| Formula | Space group | Case | Theory | Remark | Result |
|---|---|---|---|---|---|
| rhombohedral RhNaSe2 | R-3m | - | r2SCAN | - | formation energy -0.84 eV/atom |
| trigonal ordered In0.5Al0.5P0.5As0.5 | P3m1 | strained +3% in shear between [1-100] and [0001] | PBEsol | without LO-TO splitting | highest zone-center phonon frequency 422 cm-1 |
| tetragonal RhPdCaP2 | I-4m2 | - | WC | - | volume 15.9 Å³/atom |
| tetragonal YLiTe2 | I41/amd | - | LAK | doubtful: it includes the strain energy of another functional's geometry | formation energy -1.37 eV/atom |